DFT results

## bare m-HfO2(-111) surface, C atom (in C2H6N; bonded to 3 H and N; C-N 1.48 Å) of the adsorbed product of the step SiMe3(NMe2) → SiMe3* + NMe2*, adsorbate coverage of 0.76 per nm²
PBEsol ΔSCF on r²SCAN+rVV10 geometries results
remark: its lab check passed, but had no case like this; the product may have lower forms
C 1s XPS peak position on a binding-energy scale zeroed at the adsorbate-free surface's vacuum level and calibrated with one measured line: 290.71 eV

## near-interfacial H_i defect in an a-ZrO2/a-Al2O3 stack, site in a-Al2O3 at 2.2 Å from interface no. 1, bound to 1 O in the +1 state and to 1 Al in the -1 state
HSE06 results
remark: one site in one model; a metastable level; the H stays a proton, with its electrons on the stack's own atoms; this method missed its lab check
Fermi level above the amorphous ZrO2 VBM at which charge states +1 and 0 have equal formation energy: 4.74 eV
E_c − E(+1/0), amorphous ZrO2: 0.32 eV
Fermi level above the amorphous Al2O3 VBM at which charge states +1 and 0 have equal formation energy: 4.71 eV
E_c − E(+1/0), amorphous Al2O3: 0.72 eV
Fermi level above the amorphous ZrO2 VBM at which charge states 0 and -1 have equal formation energy: 3.36 eV
E_c − E(0/-1), amorphous ZrO2: 1.70 eV